Simulation summary

Rb2BeSe2 (rubidium beryllium selenide) in Ibam by r2SCAN => electronic permittivity 3.81